First-principles data

formula & space group & case & theory & remark & result & expt. \\
\hline
P & P-3m1 & sheet, 1 layer & r²SCAN+D3(BJ) & - & EA 4.2 eV & - \\
RbMnSe2 & I-4m2 & neutral Rb vacancy, 36-atom cell & optPBE-vdW & - & density of states N(E) averaged over approximately EF ± 0.4 eV 0.509 states/eV per atom; spin polarisation in the vicinity of the Fermi level 87.53 %; net spin magnetization integrated over the cell 35 μB; largest single-site spin moment (m_max) 3.681 μB & - \\
(010) Na₂CsH₃ surface & Immm & thickness t = 9.5 Å & DFT (r2SCAN) & - & ionization potential 4.2 eV & - \\
TiS₃ (titanium trisulphide) & P2₁/m & Al dopant on a S site (site 2 of 3), 1 in every 24 substituted & r²SCAN+rVV10 & doubtful: it includes the strain energy of another functional's geometry & substitution energy 0.6 eV & - \\
TiSiGe & Fdd2 & neutral Ti vacancy defect, 36-atom cell, chemical potentials of the pure elements & DFT (PBEsol) & - & defect formation enthalpy ΔHf 3.7 eV & - \\
Mo₃TiN₄ & P6₃/mmc & S dopant on a N site (next to 6 Mo), 1 in every 16 substituted & DFT (r2SCAN) & - & lattice parameter along the a axis 5.798 Å; cell parameter along the c axis 5.633 Å; mean dopant-site bond length (CN = 6) 2.369 Å; atomic volume change ΔΩ/Ω0 3.788 % & - \\
YNi4Sn6 & I-42m & (001) surface, 9.3 Å film & DFT (PBEsol) & - & work function φ 4.5 eV & - \\
PtZrS₃Te & P3m1 & neutral Te vacancy defect, supercell size: 24 atoms & HISS & - & calculated widest DOS gap near the Fermi level EF 0.399 eV; calculated electronic gap between occupied and empty levels 0.399 eV & - \\
SnSi₃C₂Ge₂ & P3m1 & neutral Sn vacancy defect (site 2 of 2), supercell size: 48 atoms & DFT (PBEsol) & - & density of states N(E) averaged over approximately EF ± 0.4 eV 0.170 states/eV per atom & - \\
1T-VSe2 & P-3m1 & Ge substituting for Se, 1 in 18 & rVV10 & - & density of states N(E) averaged over approximately EF ± 0.4 eV 0.688 states/eV per atom; spin polarisation in the vicinity of the Fermi level 7.45 %; net spin magnetization integrated over the cell 4.921 μB; largest single-site spin moment (m_max) 1.119 μB & - \\
InAl5P4Sb2 & P3m1 & neutral Al vacancy (site 1 of 5), 48-atom cell & HISS & - & density of states N(E) averaged over approximately EF ± 0.4 eV 0.161 states/eV per atom & - \\
Al₂B₃As₃Sb₂ & Imm2 & - & PET-MAD-S 1.6 (machine-learned potential) & - & elastic Debye temperature θD 420.3 K & - \\
PtCoZr₄ & P4/mcc & - & PET-OMat-S (machine-learned potential) & - & elastic stiffness c44 32.31 GPa; Voigt-Reuss-Hill Poisson ratio ν_VRH 0.386; longitudinal wave velocity of the polycrystalline aggregate 4.248 km s⁻¹; vt (polycrystal) 1.833 km s⁻¹; elastic Debye temperature θD 229.2 K & - \\
Mo3VSe8 & P-6m2 & - & PBEsol+DMFT & - & maximum long-time d-shell magnetic moment in the paramagnetic phase 0.589 μB; largest instantaneous d-shell magnetic moment 1.877 μB & - \\
paraguanajuatite (bismuth triselenide) & - & - & SCAN0 & - & calculated widest DOS gap near the Fermi level EF 1.635 eV; calculated electronic gap between occupied and empty levels 1.635 eV & band gap 0.27 eV (tetradymite, 298 K) \\
(010) ordered In₀.₅Ga₀.₅S surface & P2₁/m & thickness t = 5.5 Å & r²SCAN+rVV10 & - & calculated energy band gap 1.7 eV & - \\
Mo₃WSe₃Te₅ & P1 & Br dopant on a Te site (site 2 of 5), 1 in every 10 substituted & rVV10 & doubtful: the cell isn't fully relaxed & net spin magnetization integrated over the cell 0.236 μB; largest single-site spin moment (m_max) 0.057 μB & - \\
(100) SnCuSbSe₃ surface & P2₁/m & thickness t = 8.1 Å & HISS & doubtful: it includes the strain energy of another functional's geometry & surface energy γ 0.2 J/m^2 & - \\
Rb2GeF6 & P63mc & neutral Rb interstitial, 36-atom cell & LC-ωPBE & doubtful & net spin magnetization integrated over the cell 1 μB & - \\
HoOF & R-3m & (0001) surface, 12.5 Å film & DFT (PBEsol) & doubtful: the run may have ended in a false, metastable or unconverged electronic or spin state & ionization potential 5.3 eV & - \\
PdKRb₂F₆ & I4/m & neutral native F interstitial, supercell size: 30 atoms & DFT (r2SCAN) & - & maximum host-atom displacement 0.844 Å & - \\
Zn₂CdSe₃ & P2₁/m & atomically thin sheet, number of layers: 2 & HSE06+D3 & - & ionization potential 6.5 eV & - \\
LaPdIn2 & - & (001) film, about 11 Å thick & v2-sregTM & - & work function φ 3.9 eV & - \\
CdK₂Rb₂P₂ & R3̄m & - & hybrid DFT (HSE06) & - & calculated minimum direct band gap 1.493 eV; hole eff. mass (directional harmonic avg.) 1.828 m_e & - \\
Al₇Ag₂ & P3̄1m & - & SevenNet-0 (machine-learned potential) & - & minimum optical phonon frequency ω_min at the Γ point (imaginary modes negative) 42.78 1/cm & - \\
TlYNa₂Br₆ & R3 & - & hybrid DFT (HSE06) & - & lattice parameter along the a axis 7.571 Å; cell parameter along the c axis 20.77 Å & - \\
Ru3NiAl4 & Pmmm & Co substituting for Ni, 16.7% Co & HLE17 & - & density of states N(E) averaged over approximately EF ± 0.4 eV 0.469 states/eV per atom & - \\
Sn₂ZnNi₄Y & R3̄m & - & GAM & - & calculated energy band gap 0.0 eV & - \\
Au₄Ti & I4/m & Al dopant on an Au site, 4.17% Al doping & DFT (r2SCAN) & - & lattice parameter along the a axis 6.464 Å; cell parameter along the c axis 4.046 Å; mean dopant-site bond length (CN = 12) 2.848 Å; atomic volume change ΔΩ/Ω0 -0.271 % & - \\
chalcopyrite silver indium disulfide & I4̄2d & Ge dopant on an In site, 1 in every 8 substituted & TM & - & substitution energy 1.4 eV & - \\
NiPdPtFe & I4̄m2 & neutral Pt antisite on the Pd site, 32-atom cell, chemical potentials of the pure elements & DFT (PBEsol) & - & defect formation enthalpy ΔHf -0.3 eV & - \\
CuTiGeSi & P4/nmm & - & r²SCAN+SOC & - & density of states N(E) averaged over approximately EF ± 0.4 eV 0.437 states/eV per atom & - \\